DFT results

compound; functional; surface formation energy [J m⁻²]; potential at the clearing threshold [eV]; distance in Δμ to the closest phase boundary [eV]; seg. energy [eV]
Ge in Si(001) at +4% strain under Sb at Δμ = −0.08 eV; r²SCAN; 0.354; -1.15; 0.99; -0.0528